Computed values

r2SCAN, harmonic run on Sc2Ir2GeSi (Pmc21), element: Ge finished: root-mean-square displacement of Ge along one axis at 298 K by r2SCAN = 0.067 Å